Computed values

bare (100) face of TiN vs. amorphous SiO₂ with 4.1 OH per nm², initial uptake of tricarbonyl(trimethylenemethane)ruthenium after the inhibitor butanal (100 Pa; a layer with a one-molecule gap in each cell wherever it stays), 10 Pa precursor partial pressure
functional: transition-state theory on r²SCAN+rVV10 (no better than guessing on published processes)
remark: this method missed its lab check on sticking probabilities; first steps on ideal surfaces, not a film's selectivity; one patch of a glass that a learned potential made; the limits are for a further step that takes 1 s or no time; the reference surface relaxed to a lower form; the slab has a lower form; this approach missed its lab check on selectivity; uptake on TiN(100) is rough
lower end of the estimated range of log10 of the TiN(100) versus SiO₂ uptake-rate ratio at 250 °C: -16.3
lower end of the estimated range of log10 of the TiN(100) versus SiO₂ uptake-rate ratio at 350 °C: -13.8
upper-bound log10 uptake-rate ratio TiN(100)/SiO₂ at 250 °C: -14.8
upper-bound log10 uptake-rate ratio TiN(100)/SiO₂ at 350 °C: -10.5